* a-GeSe2, reaction Ge-Se + HBr → Ge-Br + H-Se of one molecule with one Ge-Se bond, post-reaction configuration for one typical 2.65 Å bond, original first shell of the attacked Ge: 3 Se, of the leaving Se: 3 Ge at 97° and 105° to the bond: r2SCAN+rVV10 (remark: a learned potential made the glass; the attacked bond doesn't fully break) Bader charge on Ge at the site of attack 0.77 e, q_Bader(leaving Se) -0.20 e, net atomic charge of the molecule's Br from Bader analysis -0.54 e, AIM charge on the hydrogen atom being transferred -0.01 e
* a-InZnO (In:Zn = 1:2), O atom (of a hydroxyl; neighbours Zn at 2.05 Å (which has 4 O), Zn at 2.12 Å (4 O), In at 2.25 Å (6 O); H at 0.971 Å; 0.97 Å from the defect) at interstitial H (charge +1; as a hydroxyl; nearest metals Zn at 2.4 Å, Zn at 2.5 Å, In at 2.7 Å, In at 2.7 Å and Zn at 3.0 Å): LAK on r2SCAN geometries (remark: such values missed their lab check; a learned potential made the glass) oxygen-17 quadrupolar coupling C_Q -6.13 MHz, asymmetry parameter of the nuclear quadrupole interaction 0.22